{"compound": "Li₂LaBiSe₃S", "space_group": "Pm", "method": "HSE06", "remark": "doubtful: it includes the strain energy of another functional's geometry", "excess enthalpy over a mechanical mixture of P2/m Li₂LaBiSe₄ and P2/m Li₂LaBiS₄ [meV atom⁻¹]": -7.163}